| Formula | System | Theory | Remark | Adsorption energy of the reactant in the initial state, negative when bound [eV] | Reaction energy from the separated reactants to the product [eV] | Product energy relative to the isolated reactants, at the most favourable site found [eV] |
|---|---|---|---|---|---|---|
| amorphous SiO2 with 1.4 free OH per nm² | ligand transfer O* + NbF5 → O-NbF4* + F*, which hands F to a top Si atom (originally bonded to 4 O), 1.45 nm² cell | ωB97M-V//r2SCAN+rVV10 | not checked against measurements; one patch of a glass that a learned potential made; the site is in a strained three-membered ring; the surface is metastable, as it has a lower form | -1.22 | -1.57 | -2.35 |